Compound, Symmetry, Case, Method, Surface energy γ [J/m2]
Sc₂ReAl, Fm3̄m, (110) surface, r2SCAN meta-GGA, 1.71